We ran HSE06 hybrid DFT on Cl at the O position neighboring a F interstitial in monoclinic ZrO2 (charge -1, spin 1/2, on the O site with 3 Zr at a mean 2.09 Å, about C1 symmetry, nucleus: Zr with 7 O at 2.05 to 2.28 Å, 5.63 Å from the atom with the most spin) (remark: hardly checked against measurements for such a metal; the orbital term is left out, and may be large; the isotropic part lacks core polarization) and found that its axial ⁹¹Zr hyperfine coupling b (A∥ = a + 2b) is 0.21 MHz.